Formula & System & Theory & Remark & Result \\
\hline
Sc-doped t-HfO$_2$ (P42/nmc) with 6.25% cation substitution, 1.56% charge-compensating and 1.56% uncompensated O vacancies per O site & relaxed lattice parameters and positions (zero stress), one Hf$_{30}$Sc$_2$O$_{62}$ SQS, no configurational averaging & r²SCAN+rVV10 & the tetragonal cell is distorted, and is tetragonal only on average & ECN(Sc) 5.6; d$_{mean}$(Sc), bond length 2.170 angstrom; ECN(Hf) 6.5; d$_{mean}$(Hf), bond length 2.129 angstrom; ECN(O) 3.4; d$_{mean}$(O), bond length 2.132 angstrom \\
polar Pca2₁ phase of Hf$_{0.5}$Zr$_{0.5}$O$_2$ with 6.25 cat.% Sc and compensating vacancies on 1.56% of O sites & 0 GPa, Hf$_{15}$Zr$_{15}$Sc$_2$O$_{63}$ quasirandom supercell, single configuration, single domain, 1-axis on the long axis, 3-axis on the polarization vector as defined from cubic fluorite & DFT (LDA) & not checked against measurements & piezoelectric modulus d$_{33}$ -2.6 pm/V; piezoelectric modulus d$_{31}$ -0.5 pm/V; piezoelectric modulus d$_{32}$ -2.4 pm/V; piezoelectric modulus d$_{15}$ -1.4 pm/V; piezoelectric modulus d$_{24}$ 8.8 pm/V; substrate-clamped piezoelectric response d33,f along c -3.65 pm/V \\
tetragonal BaTiO$_3$ & Si replacing O, Wyckoff 1b site with 2 Ti neighbours, mean distance 2.05 Å, under the most favourable growth conditions, Δμ_Si = -0.73 eV and Δμ_O = -5.08 eV relative to the elemental phases & r²SCAN with HSE06 band edges + a hydrogenic model with r²SCAN's band mass & the perfect host is probably unstable at 0 K; not checked against measurements & energy of formation for net charge +1 with the electron chemical potential at the VBM 2.07 eV; energy of formation for net charge 0 with the electron chemical potential at the VBM 5.38 eV \\
the gas-phase ion-pair formation e⁻ + TiCl3(OSiMe3) → TiCl3⁻ + OSiMe3⁺ (rearranged) + e⁻ & - & ωB97M-V//ωB97X-D3(BJ) & not checked against measurements; far from the other functionals & thermochemical threshold at 0 K 8.39 eV \\